Computed values

At the HSE06-D3(BJ)//r2SCAN+rVV10 level, the reaction O-SiMe2Cl* + NH3 → O-SiMe2(NH2)* + HCl (co-reactant's ligand exchange; following O-H* + SiMe2Cl2 → O-SiMe2Cl* + HCl; the grafted Si is bonded to one O of the surface) on α-cristobalite SiO2(101) with a single-silanol density of 4.9 nm⁻² (simulation cell of area 1.63 nm²) shows a calculated gap between the highest occupied and lowest unoccupied levels of the unreacted thin slab (surface states included) of 7.33 eV, an E_HOMO − E_vac of the slab before the reaction step of -8.48 eV, an E_LUMO − E_vac of the slab before reaction of -1.14 eV, a calculated post-reaction bandgap of the thin slab with surface states included and any volatile product desorbed of 6.55 eV, an E_HOMO − E_vac of the slab after the reaction step with any gaseous product removed of -7.60 eV and a position of the reacted slab's lowest empty electronic state relative to E_vac after release of any product gas of -1.05 eV.